Simulation summary

## cubic Y2O3 (space group Ia-3), Zr on Y's site next to interstitial H, charge -1, spin 1/2, on the Y site with 6 O at a mean 2.28 Å, about C1 symmetry, nucleus: Zr with 6 O at 2.15 to 2.26 Å, part of the defect and with the most spin
HSE results
remark: hardly checked against measurements for such a metal; much of the isotropic part may be the PAW potential's error; the isotropic part is numerically unsure by about 3 MHz; the orbital term is left out, and may be large; the isotropic part lacks core polarization
A(⁹¹Zr) principal value (smallest in magnitude): -49.5 MHz
A(⁹¹Zr) principal value (middle in magnitude): -51.5 MHz
⁹¹Zr principal hyperfine coupling constant of largest magnitude: -80.3 MHz

## In0.5Ga0.5P(001)(2×2)-H, band of the wag of PH2 bonded to P (one mode per cell) at the reacting site after the step PH3(g) + H* → PH2* + H2(g) (at a surface P atom; with one H on each dimer), cell area 1.3 nm²
r2SCAN+rVV10 results
remark: not checked against measurements; the product may have lower forms
infrared intensity I⊥ (per cell, field perpendicular to the surface plane): 0.7 km/mol

## EtOH adsorbed on β-Si3N4(0001) with 6.0 Cl and 6.0 NH per nm², molecular adsorption, coverage 0.67 nm⁻²
HSE06-D3//r2SCAN+rVV10 results
remark: not checked against measurements; at best metastable, as a reacted form is lower in r2SCAN+rVV10
adsorbate binding energy Eb (more negative = stronger binding): -0.27 eV

## rhombohedral lanthanum aluminate, Zn_Al center, minimum-energy configuration at every charge state
HSE results
remark: rough, as the host's stress is far from linear; the supercell may bias an open shell's anisotropy; not checked against measurements
lowest diagonal component of the elastic dipole tensor in its principal axes, for charge state +1 and a Fermi level at the valence band edge (positive if it swells the crystal): 4.6 eV
intermediate principal double-force moment of the defect (elastic dipole, positive = expansive), charge +1, Fermi level at the top of the valence band: 11.0 eV
largest principal elastic dipole component, q = +1, Fermi level referenced to and set at the VBM (positive sign for lattice dilation): 13.1 eV

## one F atom on free-standing graphene with a divacancy whose 4 rim atoms each carry one H, saddle-point configuration for penetration
rev-vdW-DF2 on r2SCAN+rVV10 geometries results
remark: the highest hop lies on one face, not in the crossing
total spin magnetic moment: 0.88 Bohr magnetons

## monoclinic zirconia (space group P21/c), (C_O + Hf_Zr) complex, charge +4, at a 3-fold site of O, C1 symmetry, local vibrational mode: the 2nd highest of 3, an asymmetric O-C-O stretch
r²SCAN results
remark: the structure may be metastable in r2SCAN
proportion of the vibrational mode's kinetic energy localised on the carbon of the defect: 0.65
modal KE fraction (O neighbour, 1.32 Å from defect C): 0.24
modal KE fraction (O neighbour, 1.30 Å from defect C): 0.09

## gaseous NiH(iPr-amd), name: (N,N'-diisopropylacetamidinato)hydridonickel
binary-encounter-Bethe (BEB) theory on Hartree-Fock orbitals with an ωB97M-V threshold results
remark: not checked against measurements; its ionization threshold is unsure
Maxwellian EII rate coefficient at kT_e = 2 eV: 7.8e-16 m³/s
Maxwellian EII rate coefficient at kT_e = 3 eV: 5.3e-15 m³/s
Maxwellian EII rate coefficient at kT_e = 5 eV: 3.2e-14 m³/s
Maxwellian EII rate coefficient at kT_e = 10 eV: 1.7e-13 m³/s

## HCl-assisted oxidation by H2O2 in water of the Ge-Si bond in a Ge(OH)3-SiH3 cluster representing SiGe, stepwise oxidation by 1 molar preassociated etchant with 3 added explicit waters
LC-ωPBE-D3(BJ)/SMD//B3LYP-D4 results
remark: this method missed its lab check; ωB97M-V's barriers for Ge and SiGe are far above those from measured etch rates
maximum Gibbs energy rise from the reactants or any on- or off-path minimum to a later transition state at 25 °C: 109.8 kJ/mol
per-bond log10 TST rate (rate in s⁻¹) for 1 M preassociated etchant at T = 25 °C: -6.4

## Si0.5Ge0.5(100) with coadsorbed OH (on every dimer Si) and H (on every dimer Ge) in an alternating-side pattern along the row, etch step (*GeH)(*Si)2Si(OH) + HF(g) → (*GeH)(*Si)2SiF + H2O(g) (HF replacing OH), Si site with initial bond lengths Si–O 1.66 Å, Si–Si 2.35 and 2.36 Å, Si–Ge 2.47 Å, cleavage of the 1.66 Å bond, 1.22 nm² surface cell
transition-state theory on RPBE//r2SCAN+rVV10 results
remark: r2SCAN+rVV10 missed its lab check on barriers; one random arrangement of the alloy
log₁₀[r(1 Torr, 25 °C)/s⁻¹] for reaction from the gas phase (r per free site): -11.5
log₁₀[r(1 Torr, 250 °C)/s⁻¹] for reaction from the gas phase (r per free site): -5.7
log₁₀[r(1 Torr, 600 °C)/s⁻¹] for reaction from the gas phase (r per free site): -2.5
common logarithm of the rate coefficient in s⁻¹ for crossing the barrier from the adsorbed state at 25 °C: -6.7
common logarithm of the rate coefficient in s⁻¹ for crossing the barrier from the adsorbed state at 250 °C: 1.3
common logarithm of the rate coefficient in s⁻¹ for crossing the barrier from the adsorbed state at 600 °C: 5.6

## amorphous In-Ga-Zn-O (In:Ga:Zn = 1:4:1), O atom (bonded to 3 Ga at 1.81 to 2.04 Å), pristine structure from quench run 7
HSE06 on r2SCAN geometries results
remark: such values missed their lab check; a learned potential made the glass
C_Q (e²qQ/h) of ¹⁷O: -5.11 MHz

## splitting of CHCHCCHCHCHC* into CHCCHCHCHC* and CH* on the (010) face of NiSi terminated by nickel and silicon (b the shortest axis, c the longest)
rev-vdW-DF2 results
remark: the barrier may be too low, as DFT didn't follow the whole path
C–C distance at the transition state (breaking bond): 2.23 angstrom
magnitude of the imaginary frequency at the transition state in the rigid-slab approximation: 127 cm^-1
Bader charge on the adsorbate in the transition state (net): -3.80 e
zero-point energy correction to the forward activation energy: -0.08 eV

## gaseous SnH3Cl, name: chlorotrihydridotin
binary-encounter-Bethe (BEB) theory on G0W0 levels//ωB97X-D3(BJ) results
remark: this method missed its lab check
peak value of the total electron ionisation cross-section Q_ion: 8.81 Å²